Simulation summary

Formula & Space group & Functional & Remark & Result \\
\hline
TaPb2K3S6 & #12 & DFT-HSE06 & - & calculated smallest direct band-gap energy E_g,dir 1.82 eV; calculated E_gap with SO coupling 1.66 eV; calculated smallest direct gap including spin–orbit coupling (SOC) 1.66 eV \\
HfCs2SeS2 & #63 & DFT-HSE06 & - & calculated smallest direct band-gap energy E_g,dir 2.79 eV; calculated E_gap with SO coupling 2.78 eV; calculated smallest direct gap including spin–orbit coupling (SOC) 2.78 eV \\
LiIr(SO4)2 & C2/m & DFT-HSE06 & - & calculated smallest direct band-gap energy E_g,dir 3.65 eV; calculated E_gap with SO coupling 3.62 eV; calculated smallest direct gap including spin–orbit coupling (SOC) 3.63 eV \\
C23H27BrO4 & #1 & DFT-HSE06 & - & calculated smallest direct band-gap energy E_g,dir 3.75 eV; calculated E_gap with SO coupling 3.75 eV \\
Zr3SiO8 & #121 & GW (G0W0@r²SCAN) & - & calculated smallest direct band-gap energy E_g,dir 6.35 eV; VBM quasiparticle weight Z 0.77; CBM quasiparticle weight Z 0.82; calculated E_gap with SO coupling 6.15 eV; calculated smallest direct gap including spin–orbit coupling (SOC) 6.34 eV \\
Ca4ErO10B3 & #8 & DFT-HSE06 & 4f levels left out & calculated smallest direct band-gap energy E_g,dir 6.25 eV \\
U2PtS4 & #43 & DFT-HSE06 & - & calculated smallest direct band-gap energy E_g,dir 1.49 eV \\
Li2AgTcCl8 & C2/m & DFT-HSE06 & - & calculated smallest direct band-gap energy E_g,dir 1.37 eV \\
BiFeO3 & R3m & GW (G0W0@r²SCAN) & - & calculated smallest direct band-gap energy E_g,dir 2.84 eV; VBM quasiparticle weight Z 0.72; CBM quasiparticle weight Z 0.65 \\
AlSr3O4F & #140 & GW (G0W0@r²SCAN) & - & calculated smallest direct band-gap energy E_g,dir 7.39 eV; VBM quasiparticle weight Z 0.78; CBM quasiparticle weight Z 0.86; calculated E_gap with SO coupling 7.00 eV; calculated smallest direct gap including spin–orbit coupling (SOC) 7.39 eV \\
C3H9BF3P & #11 & DFT-HSE06 & - & calculated smallest direct band-gap energy E_g,dir 8.22 eV; calculated E_gap with SO coupling 7.75 eV \\
BeCdTe2 & #122 & DFT-HSE06 & - & calculated smallest direct band-gap energy E_g,dir 2.73 eV; calculated E_gap with SO coupling 2.44 eV; calculated smallest direct gap including spin–orbit coupling (SOC) 2.44 eV \\